The vanadium interstitial in dimolybdenum nitride (space group No. 141) was studied in optB86b-vdW on r2SCAN geometries (remark: not checked against measurements; the host's order may not be its lowest; the perfect host can distort, which makes this less sure), where its V defect formation energy (reference: elemental bulk V) equals 4.54 eV.
Pb_Al in Al4Sb3As (space group No. 215) (atomically ordered alloy, each species in equilibrium with its pure elemental phase) was studied in r2SCAN+rVV10 with HSE06 band edges (remark: not checked against measurements), where its energy of defect formation with the Fermi level at the gap centre equals 1.31 eV and its thermodynamically stable charge state at E_F = E_VBM + E_g/2 equals 1 e.
The recoil ejection of F from the surface of F-modified Ge(100) (12.5 F atoms/nm² added to the clean p(2×2) buckled-dimer surface) (F recoil perpendicular to and away from the surface, outermost site, 1 F–Ge surface bond, cell area 1.28 nm², 0 K) was studied in PBEsol on r2SCAN geometries (remark: the same calculation in r2SCAN missed its lab check on differences between elements' cohesive energies), where its ΔE for removal of neutral F to infinity (all atoms frozen) equals 5.21 eV.
An ordered monolayer of the amine C6H7N (R-NH2 → RNH2*, R = phenyl) on bare ZrN(100) was studied in BEEF-vdW on rev-vdW-DF2 geometries (remark: not checked against measurements; a small difference, which magnifies errors), where its incremental reaction energy per added molecule (3.18 → 3.82 nm⁻², negative if exothermic) equals -0.3 eV and its incremental reaction energy per added molecule (3.82 → 4.77 nm⁻², negative if exothermic) equals -0.2 eV.
An O atom (bonded to 2 In and 2 Zn; 3.47 Å from the defect) at an O vacancy holding one H (charge +1; as H on metal; the missing O was bonded to 2 In and 1 Ga; nearest metals Ga at 1.8 Å, In at 2.5 Å, In at 2.5 Å, Zn at 3.2 Å and In at 3.6 Å) in amorphous 5:1:6 indium-gallium-zinc oxide was studied in HSE06 on r2SCAN geometries (remark: such values missed their lab check; a learned potential made the glass), where its oxygen-17 quadrupolar coupling C_Q equals 4.48 MHz.
CH3 adsorbed on Al-terminated RuAl(100) precovered with 2.5 Me-amd per nm² (1.61 nm² cell, Me-amd: N,N'-dimethylacetamidinate) was studied in rev-vdW-DF2 (remark: this method missed its lab check on clean surfaces), where its surface binding energy of the adsorbate, E_b (negative if bound) equals -2.39 eV.
The etch step *ZnF + HF(g) → *ZnF-F + H (on 1 O), where F is shared with Zn and Zn (HF splitting its H-F bond) on fluorinated wurtzite ZnO(10-10), with 11.9 F per nm² (at a site with one Zn that starts bonded to O at 1.88, O at 1.93, O at 1.99 and F at 2.05 Å, 1.34 nm² cell) was studied in HSE06-D3(BJ)//r2SCAN+rVV10 (remark: not checked against measurements; a higher saddle may lie on the way; the saddle covers only a later part of the step; the saddle covers only part of the step; the surface is metastable, as it has a lower form), where its E_a,rev equals 0.14 eV.
the reaction Al(CH3CH(CH2)CH3)3* → Al(CH3CH(CH2)CH3)2* + CH3CH(CH2)CH3* on Al/Sc-terminated Al3Sc(111) precovered with 3.4 N(CH3)2 per nm² (slab area 2.03 × 10⁻¹⁴ cm² per cell) was studied in harmonic transition-state theory on rev-vdW-DF2 (remark: this method missed its lab check on clean surfaces' barriers; the layer rearranges into a higher form than its reference, and a lower one may exist; the barrier may be far too high, as the top wasn't joined to the reactant; getting through the layer probably has a higher barrier; no saddle, as the path falls straight to the products; may be too fast, as any rise to the separated fragments isn't counted), where its base-10 logarithm of the forward reaction rate constant in s⁻¹ at 200 °C equals 5.3, its base-10 logarithm of the forward reaction rate constant in s⁻¹ at 300 °C equals 6.1, its base-10 logarithm of the forward reaction rate constant in s⁻¹ at 400 °C equals 6.7 and its decadic logarithm of the reactive sticking coefficient at 300 °C in the absence of blocking by the layer equals -8.6.
Within optB88-vdW//rev-vdW-DF2, MoI4 on Mo(110) with 10.7 preadsorbed O atoms per nm² (slab area 1.12 × 10⁻¹⁴ cm² per cell) (remark: the same calculation in rev-vdW-DF2 missed its lab check on clean surfaces; the layer rearranges into a higher form than its reference, and a lower one may exist; it may split as it lands; the layer has a lower arrangement that the search missed) is found to have a surface binding energy of the adsorbate, E_b (negative if bound) of -3.28 eV.
polar orthorhombic (Pca21) Hf0.5Zr0.5O2 with Ge on 6.25% of the cation sites and Ce on 6.25% of the cation sites (fully relaxed (zero stress), one Hf14Zr14Ge2Ce2O64 SQS realization, single ferroelectric domain, Voigt axes 1 ∥ long lattice vector and 3 ∥ P counted from fluorite) was studied in hybrid DFT (HSE06) (remark: not checked against measurements), where its C44 equals 74 GPa, its C55 equals 40 GPa and its C66 equals 88 GPa.
the gas-phase protolysis SiH(CH3)2(OH) + H2O → SiH(CH3)(OH)2 + CH4 was studied in ωB97X-D3(BJ), where its entropy change of the reaction at 298 K and 1 bar equals -14.4 J/(mol K) and its reaction zero-point energy change ΔE_ZPE equals 3.2 kJ mol⁻¹.
Within DFT (r2SCAN), a recoiling N atom in BN (hexagonal BN structure, bonded to 3 B, 192-atom cell at 0 K, at r2SCAN+rVV10's lattice, kicked along [0.16 -1 0.84 0.47], 60° from pointing at a bonded neighbour, on a line that passes 1.0 Å from the N atom 4.2 Å ahead, one trajectory after a recoil of 24.8 eV) (remark: not checked against measurements) is found to have a stored energy E_stored of the displacement damage after structural relaxation of 10.91 eV.
Within hybrid DFT (HSE06), a nearest-neighbor Bi_Si–S_Si pair in silicon (charge 0, spin 1/2, about Cs symmetry, nucleus: Si with 4 Si at 2.36 to 2.37 Å, 5.87 Å from the atom with the most spin, mean of 2 alike) (remark: probably depends on the cell's size; the isotropic part lacks core polarization) is found to have a ²⁹Si Fermi contact term of -20.5 MHz and a ²⁹Si anisotropic HFCC A_aniso (A∥ = A_iso + 2A_aniso) of -0.47 MHz.
the reaction CH2OH* → CH2* + OH* on Co/Si-terminated CoSi2(110) was studied in rev-vdW-DF2 (remark: this method missed its lab check), where its activation energy from the adsorbed reactant equals 0.42 eV.
Within rev-vdW-DF2//r2SCAN+rVV10, the etch step (*Ge)2(*SiCl)GeCl → (*Ge)2GeCl2 + *Si (Cl moving from its neighbour; once the site has reacted with 1 Cl2) on clean, dimer-reconstructed Si0.5Ge0.5(100) with buckled dimers in a p(2×2) cell (simulation box with 1.22 nm² in-plane area) (remark: not checked against measurements; one random arrangement of the alloy; other bonds change too; the product isn't quite the equation's) is found to have a reaction energy of 0.28 eV.
Within DFT (r2SCAN), Rh2Si (space group No. 62) (Co2Si-type cell with c > a > b, [010] shear loading on (101), otherwise stress-free) is found to have a modulus of rigidity at low strain of 119 GPa.
Os on Ti's site in rutile TiO2 (space group P42/mnm) (charge -1, spin 1/2, about C2h symmetry, nucleus: Os with 6 O at 2.00 to 2.06 Å, part of the defect and with the most spin) was studied in r2SCAN on HSE06 geometries, where its ∫(ρ↑ − ρ↓) dV over the atom's Voronoi cell equals 0.743 electrons.
Within harmonic transition-state theory on r2SCAN+rVV10//rev-vdW-DF2, the reaction AlH(CH3)2* → AlH(CH3)* + CH3* on Al/Ni-terminated NiAl(110) precovered with 7.5 CH3 per nm² (slab area 0.94 × 10⁻¹⁴ cm² per cell) (remark: the same calculation in rev-vdW-DF2 missed its lab check on clean surfaces' barriers; the layer rearranges into a lower form than its reference; an adsorbed state may be short-lived; the barrier may be far too high, as the path may not begin at the reactant's lowest pose; counts from the reactant's rearranged layer; the top may be too high, as its layer is in a higher form than the reactant's) is found to have a base-10 logarithm of the forward reaction rate constant in s⁻¹ at 200 °C of 4.9, a base-10 logarithm of the forward reaction rate constant in s⁻¹ at 300 °C of 6.2 and a base-10 logarithm of the forward reaction rate constant in s⁻¹ at 400 °C of 7.2.
Within harmonic transition-state theory on optB88-vdW//rev-vdW-DF2, the reaction Ir(C2H4)2(Cp)* → Ir(cyclo[CCHCHCHCH])(C2H4)2* + H* on Ir(211) precovered with 5.5 H per nm² (slab area 1.82 × 10⁻¹⁴ cm² per cell) (remark: the same calculation in rev-vdW-DF2 missed its lab check on clean surfaces' barriers; an adsorbate's ring lies on the surface, and has nearly left its metal; the barrier may be far too high, as the path may not begin at the reactant's lowest pose; may be too fast, as any rise to the separated fragments isn't counted) is found to have a base-10 logarithm of the forward reaction rate constant in s⁻¹ at 200 °C of 1.2, a base-10 logarithm of the forward reaction rate constant in s⁻¹ at 300 °C of 3.2 and a base-10 logarithm of the forward reaction rate constant in s⁻¹ at 400 °C of 4.5.
gaseous TaEtCl3 (name: trichloro(ethyl)tantalum) was studied in CCSD(T)//ωB97X-D3(BJ) (remark: not checked against measurements), where its vertical IE equals 7.08 eV, its adiabatic IP (cation undergoes rearrangement) equals 6.68 eV and its electron affinity (vertical) equals 1.05 eV.
Within r2SCAN+rVV10, monolayer Ga2Se3 in the α-In2Se3 structure (at -4% biaxial strain, in a form with sixfold metals and the middle anion off-centre, on the polar form's lattice) (remark: not checked against measurements) is found to have a relative energy (polar phase set to zero) of 102.61 meV per 5-atom cell.
Within DFT (r2SCAN), an In atom (bonded to 5 O at 2.12 to 2.20 Å) in amorphous 2:1:1 indium-gallium-zinc oxide (defect-free, melt-quenched sample 8) (remark: such values missed their lab check, which had only other elements; a learned potential made the glass) is found to have a ¹¹⁵In C_Q of -82 MHz and a quadrupolar asymmetry of 0.55.
Within DFT (r2SCAN), an O atom (bonded to 1 Ga and 2 Zn; 2.90 Å from the defect) at an O vacancy holding two H (charge 0; as two H on metals; the missing O was bonded to 2 Ga and 1 Zn; nearest metals Ga at 1.7 Å, Ga at 1.9 Å, Zn at 2.0 Å, Ga at 3.0 Å and Ga at 3.2 Å) in amorphous Ga-Zn oxide (Ga:Zn = 5:1) (remark: not checked against measurements; a learned potential made the glass; with the core hole its sign may differ) is found to have an initial-state contribution to the O 1s binding energy shift from the average over O atoms in the defect-free film of -0.70 eV and an initial-state O 1s core-level binding energy shift relative to the same atom in the defect-free structure of -0.09 eV.
Within HISS, P on Si's site next to a vacancy of C in 4H-SiC (space group P63mc) (on the quasi-cubic site of C and the quasi-cubic site of Si, net spin 1 μB at charge +2 and 0 μB at charge +1, in a metastable form at charge +1) (remark: this method missed its lab check) is found to have a (2+/1+) double donor level above the valence band of 1.28 eV and a (2+/1+) double donor level below the conduction band of 2.40 eV.